{"formula": "CsCuHg5As4Te4Se8", "sg": "I-4, #82", "xc": "HSE06", "calculated min. direct gap [eV]": 1.77, "calculated band-gap energy (incl. SOC) [eV]": 1.74}
{"formula": "Cs2K4Pd3C6", "sg": "P31m, #157", "xc": "HSE06", "calculated min. direct gap [eV]": 2.42}
{"formula": "(NO)(PF6)", "sg": "P1", "xc": "HSE06", "calculated min. direct gap [eV]": 4.95}
{"formula": "ordered Mg0.5Cd0.5S", "sg": "I-42d, #122", "xc": "HSE06", "calculated min. direct gap [eV]": 3.23, "calculated band-gap energy (incl. SOC) [eV]": 3.21}
{"formula": "BaGaBi", "sg": "P3m1, #156", "xc": "r²SCAN", "calculated min. direct gap [eV]": 0.64}
{"formula": "CdAu2SiS4", "sg": "P-4, #81", "xc": "HSE06", "calculated min. direct gap [eV]": 4.15}
{"formula": "IrBO3", "sg": "P6322", "xc": "HSE06", "calculated min. direct gap [eV]": 3.25, "calculated band-gap energy (incl. SOC) [eV]": 2.97, "ρ [g/cc]": 9.02, "energy relative to competing phases [meV per atom]": 122}
{"formula": "MgNiPd2O6", "sg": "Cmmm, #65", "xc": "r2SCAN+U", "calculated min. direct gap [eV]": 1.08}
{"formula": "CeOBr2", "sg": "P63/mmc, #194", "xc": "HSE06+D3", "calculated min. direct gap [eV]": 2.13, "ρ [g/cc]": 5.88, "energy relative to competing phases [meV per atom]": 82}
{"formula": "LaAlN2", "sg": "I-42d", "xc": "HSE06", "calculated min. direct gap [eV]": 3.39, "calculated band-gap energy (incl. SOC) [eV]": 3.17}
{"formula": "MgAl3SiAs5", "sg": "C2221, #20", "xc": "HSE06", "calculated min. direct gap [eV]": 2.17}
{"formula": "CsIn3S5", "sg": "P21/c, #14", "xc": "HSE06", "calculated min. direct gap [eV]": 3.04}
{"formula": "AgScO2", "sg": "P63/mmc, #194", "xc": "r²SCAN", "calculated min. direct gap [eV]": 3.10}
{"formula": "Ba3Nb5O14N", "sg": "P1, #1", "xc": "r2SCANh", "calculated min. direct gap [eV]": 2.29, "calculated band-gap energy (incl. SOC) [eV]": 2.29, "ρ [g/cc]": 5.73, "energy relative to competing phases [meV per atom]": 27}
{"formula": "Li2Be2SiS5", "sg": "P1, #1", "xc": "HSE06", "calculated min. direct gap [eV]": 4.30, "ρ [g/cc]": 2.16, "energy relative to competing phases [meV per atom]": 58}
{"formula": "RbK2CoV2O8", "sg": "P-3m1, #164", "case": "spin-restricted", "xc": "r2SCAN+rVV10", "calculated min. direct gap [eV]": 1.99}
{"formula": "indium(III) bromide", "sg": "R-3m, #166", "xc": "HSE06", "calculated min. direct gap [eV]": 3.98}
{"formula": "LiGaN", "sg": "P-3m1", "xc": "HSE06", "calculated min. direct gap [eV]": 2.83, "calculated band-gap energy (incl. SOC) [eV]": 2.24}
{"formula": "Nb2V4O9", "sg": "P-3c1, #165", "xc": "r2SCAN+U", "calculated min. direct gap [eV]": 1.02}
{"formula": "thortveitite-type indium germanate", "xc": "HSE06", "calculated min. direct gap [eV]": 3.89, "ρ [g/cc]": 5.67, "energy relative to competing phases [meV per atom]": -27, "measured": "band gap = 4.43 eV"}
{"formula": "PoTe", "sg": "P3221, #154", "xc": "r2SCAN+rVV10", "calculated min. direct gap [eV]": 0.18, "calculated band-gap energy (incl. SOC) [eV]": 0.13}
{"formula": "LaAgTi2O6", "sg": "P2/c, #13", "xc": "r2SCANh", "calculated min. direct gap [eV]": 2.56, "ρ [g/cc]": 6.27}
{"formula": "NaCuSb2", "sg": "Pna21", "xc": "HSE06", "calculated min. direct gap [eV]": 1.07, "ρ [g/cc]": 5.45, "energy relative to competing phases [meV per atom]": 49}
{"formula": "As4S4", "sg": "P21/c", "xc": "HSE06+D3", "calculated min. direct gap [eV]": 2.52, "ρ [g/cc]": 3.84, "energy relative to competing phases [meV per atom]": 26, "measured": "density = 3.506 g/cm³ (α, 292 K)"}